rock-salt HfN [Fm-3m] / DFT (LDA) / mean density of states in a window of roughly ±0.2 eV centred on EF 0.291 states/eV per atom / average band velocity magnitude at EF 11.29 10⁵ m/s